DFT results

According to DFT-PBEsol, TiV3W8 (space group P-4m2, No. 115) has a density of states within about 0.4 eV of the Fermi level of 1.087 states/eV per atom, a spin polarisation near the Fermi level of 11.43 % and a largest spin moment on one atom of 0.569 μB.
At the AM05 level, BaMg2LaCu (space group P4/mmm) shows a formation energy of 0.09 eV/atom.